First-principles data

(11-20)-oriented AuCu5Sn6 surface (space group P-31m), film 3.6 angstroms in thickness by r²SCAN → calculated energy band gap 0.00 eV